a-HfYON (31.7 at.% Hf, 2.8 at.% Y, 61.6 at.% O and 3.9 at.% N) was studied in r²SCAN+rVV10 (remark: a learned potential made the glass), where its density equals 9.460 g/cm³, its Young's modulus equals 157 GPa, its mean coordination of the cations equals 6.47, its mean bond length equals 2.129 Å and its formation energy equals -3.61 eV/atom.
amorphous indium gallium zinc aluminum oxide (Ga/(In+Ga+Zn+Al) = 0.35, Zn/(In+Ga+Zn+Al) = 0.09, Al/(In+Ga+Zn+Al) = 0.06) was studied in r²SCAN (remark: a learned potential made the glass), where its static dielectric constant equals 12.9.